Calculated properties

| Compound | Method | Remark | BDE at 0 K [eV] |
|---|---|---|---|
| reaction MnOBr₂(g) → MnOBr(g) + Br(g) | PBE0-D3(BJ)//ωB97X-D3(BJ) | not checked against measurements | 2.27 |